Computed values

| Compound | Space group | Case | Functional | Result |
|---|---|---|---|---|
| cubic LuGa3 | Pm-3m | constrained to the UGa3 lattice | r2SCAN+SOC | DOS near E_F (about ±0.4 eV) 0.374 states/eV per atom |
| monoclinic HfTaTi2O8 | C2/m | +1.5% biaxial strain parallel to (001) | CHGNet 0.3.0 (machine-learned potential) | atomic volume 11.7 Å³ per atom |
| tetragonal B2CSe | I-42d | - | r²SCAN | conduction-band effective mass 0.34 m0 |
| Cs2Cu2HfSe4 | P1 | - | HSE06 | relative energy vs. the C222 ordering with 100% heteroatomic pairs 106.2 meV atom⁻¹ |
| ZnCuMo2O8 | P-1 | - | PBEsol+DMFT | largest screened d-shell local moment in the paramagnetic phase 0.828 Bohr magnetons; largest instantaneous d-shell moment m_inst 0.939 Bohr magnetons |
| triclinic C3H3P7S3 | P-1 | - | rVV10 | formation energy 0.13 eV atom⁻¹ |
| NbIr2 | Fd-3m | - | PET-OMat-S (machine-learned potential) | minimum optical phonon frequency ω_min at the Γ point (imaginary modes negative) -99.54 cm⁻¹ |
| trigonal BAl3P3As | P3m1 | - | MACE-MPA-0 (machine-learned potential) | formation energy -0.29 eV atom⁻¹ |
| orthorhombic titanium(II) chloride | Fmm2 | -0.5% biaxial strain parallel to (010) | r2SCAN+rVV10 | total energy per atom referenced to zero strain 0.692 meV atom⁻¹; mean in-plane stress σ_∥ (positive = tensile) -0.904 GPa |
| trigonal CdHg5SSe5 | P3m1 | - | PBEsol | minimum optical phonon frequency ω_min at the Γ point (imaginary modes negative) 16.63 cm⁻¹ |
| orthorhombic Li6TaBiO8 | Fmm2 | under uniaxial strain of -1% in the [010] direction | PBEsol | calculated E_g^dir 2.072 eV |
| monoclinic AsOFCl2 | P21/c | - | vdW-DF-C09 | conduction-band effective mass 1.28 m0 |